* Cu-precovered (21.9 nm⁻²), Al-terminated θ-CuAl2(001) with adsorbed AlCl3, slab area 1.46 × 10⁻¹⁴ cm² per cell: rev-vdW-DF2 (remark: the surface itself rearranges; the layer rearranges into a lower form than its reference; an adsorbed state may be short-lived; the layer has a lower arrangement that the search missed; the layer is metastable) net QTAIM charge on the adsorbate -0.13 e, ΔΦ (after minus before adsorption) 0.31 eV, largest harmonic frequency of the adsorbed species 418 cm^-1
* bare Ru(0001), C atom (in CH3; bonded to 3 H, and to 3 Ru of the surface; one of 2 alike) of reacted AlMe3 (split into CH3Al (on Ru) and 2 × CH3 (on Ru)), coverage 0.99 per nm²: r2SCAN ΔSCF on r2SCAN+rVV10 geometries (remark: its lab check passed, but had no case like this; other products may be lower) C 1s core-level binding energy (CLBE, Fermi-level reference, aligned to one measured peak) 284.18 eV
* neutral B atom interacting with a neutral Pd atom in vacuum, in the lowest electronic state located: scalar-relativistic r2SCAN splitting between the two lowest-energy electron configurations found (R = 0.125 Å) 0.61 eV, splitting between the two lowest-energy electron configurations found (R = 0.15 Å) 0.55 eV, splitting between the two lowest-energy electron configurations found (R = 0.2 Å) 0.12 eV, splitting between the two lowest-energy electron configurations found (R = 0.25 Å) 0.56 eV, splitting between the two lowest-energy electron configurations found (R = 0.3 Å) 0.75 eV, splitting between the two lowest-energy electron configurations found (R = 0.6 Å) 0.90 eV
* vacancy-compensated Li-doped ZrO<sub>2</sub> in the antipolar Pbca structure, 6.25% Li on cation sites, 4.69% V_O on O sites, fully relaxed Zr<sub>30</sub>Li<sub>2</sub>O<sub>61</sub> supercell, one special quasi-random structure: r2SCAN+rVV10 (remark: not checked against measurements) energy relative to the m-phase 27.1 meV per formula unit
* fluorine-on-oxygen substitutional defect in amorphous indium-gallium-zinc oxide (In:Ga:Zn molar ratio of 10:1:1), at an O site with original In–O bond lengths of 2.07, 2.10 and 2.16 Å: HSE06 (remark: a learned potential made the glass; not checked against measurements; one site in one model; the ion has left its site, so it's more like an interstitial near a neutral vacancy) E<sub>CBM</sub> - E(+1/−1) -1.17 eV
* dissociative electron capture by gaseous HCS to give CS⁻ and atomic hydrogen: B2GP-PLYP-D3(BJ)//ωB97X-D3(BJ) (remark: not checked against measurements) thermodynamic energy threshold E<sub>thr</sub> at 0 K 2.11 eV
* Ir(acac)3 adsorbed on Si-terminated IrSi(011) (axes b < a < c), acac: acetylacetonate: detailed balance with unit sticking on optB88-vdW//rev-vdW-DF2 (remark: the same calculation in rev-vdW-DF2 missed its lab check on binding energies) base-10 logarithm of the desorption rate constant in s⁻¹ at 200 °C -0.8, base-10 logarithm of the desorption rate constant in s⁻¹ at 300 °C 3.0, base-10 logarithm of the desorption rate constant in s⁻¹ at 400 °C 5.7
* antipolar orthorhombic (Pbca) HfO2 with Mg on 3.12% of the cation sites and compensating vacancies on 1.56% of the O sites, clamped to the polar phase's (001) plane at +1% biaxial strain, in its own lowest orientation, one quasi-random Hf31MgO63 cell: r2SCAN (remark: not checked against measurements) energy relative to the polar orthorhombic Pca2_1 film -15.8 meV per formula unit
* rutile cell of 16 TiO<sub>2</sub> formula units with substitution of 1 Mg for Ti and 2 F for O, most stable configuration found, fully relaxed, C2/m symmetry, ideal rutile axes, a ≤ b: r2SCAN+rVV10 (remark: this method missed its lab check; functionals disagree on whether it's polar; the soft mode is very sensitive to the pseudopotentials; undoped rutile TiO2 comes out much too soft) a-axis soft-mode frequency 58 cm^-1, soft-mode frequency along the b axis 58 cm^-1, frequency of the soft mode polarized along c 44 cm^-1, a-axis soft-mode contribution normalized to the a-axis ionic dielectric constant 0.39, Δε<sub>soft</sub>/ε<sub>ion</sub> along b 0.39, soft-mode share of the c-axis lattice permittivity 0.68
* gaseous HfI4, 10 Pa in 100 Pa of N2: ωB97M(2)//PBE0-D3(BJ) (remark: not checked against measurements) log10 f<sub>monomer</sub> at equilibrium, formula-unit basis, 100 °C 0.0, log10 f<sub>monomer</sub> at equilibrium, formula-unit basis, 200 °C 0.0, log10 f<sub>monomer</sub> at equilibrium, formula-unit basis, 300 °C 0.0, log10 f<sub>monomer</sub> at equilibrium, formula-unit basis, 400 °C 0.0
* wurtzite ZnO with Be on 25% of the cation sites, (0001) film at -2% biaxial strain, one quasi-random Zn36Be12O48 cell, single domain: LDA (remark: not checked against measurements; linear only in small strains) elastic constant C<sub>11</sub> 264 GPa, elastic constant C<sub>12</sub> 152 GPa, elastic constant C<sub>13</sub> 130 GPa, elastic constant C<sub>33</sub> 302 GPa, elastic constant C<sub>44</sub> 48 GPa
* clean copper (111) surface, reaction EtI → C2H4I* + H* (by C-H scission; EtI = iodoethane), lateral cell area: 0.88 nm²: optB88-vdW//r2SCAN+rVV10 (remark: r2SCAN+rVV10 missed its lab check on barriers; a lower path may exist) activation barrier from the adsorbed state 1.63 eV, energy of the transition state with respect to the separated reactants 0.93 eV
* a-Al<sub>2</sub>SiO<sub>5</sub>, one He atom, at the minimum-energy site of one simulation cell, centre 2.63 Å from the closest atom of the guest-free glass, closest contact He···O = 2.65 Å: PBE0-D3(BJ) on r2SCAN+rVV10 geometries (remark: not checked against measurements; a learned potential made the glass) incorporation energy relative to the isolated gas species (negative if bound) -0.01 eV
* gas-phase reaction Al(C2H5)F2 → AlHF2 + C2H4: CCSD(T)//PBE0-D3(BJ) (remark: the same calculation in ωB97M-V missed its lab check) ΔH<sub>rxn</sub> at 298 K 119.5 kJ mol⁻¹
* adsorbate-free Ir(111), F atom (bonded to Mo; F-Mo 1.86 Å) of intact adsorbed MoF6, adsorbate coverage of 0.98 per nm²: r2SCAN ΔSCF on r2SCAN+rVV10 geometries (remark: not checked against measurements; partly dissociated, with a bond stretched by over 18%; a charge-transfer final state, so the main line may lie higher) BE(F 1s) + Φ(adsorbate-free surface) − BE(F 1s, F bonded to Mo in MoF<sub>6</sub> gas) -4.77 eV, final-state term of ΔBE(F 1s) vs. F bonded to Mo in gas-phase MoF<sub>6</sub>, after adding the work function Φ of the adsorbate-free surface -2.81 eV
* clean molybdenum (110) surface, MoO2Cl2 adsorbed on a full inhibitor layer of 3-hexyne (bound by hexyne → C6H9* + ½ H2; 3.3 per nm²), 1.54 nm² periodic slab, gas held at 10 Pa: transition-state theory on r2SCAN+rVV10 (remark: not checked against measurements; the adsorbed precursor is ionized, so this holds only at about one per cell; with estimated vibrations) log10 θ<sub>mol</sub>,eq (fractional, non-reactive) at 400 °C -8.3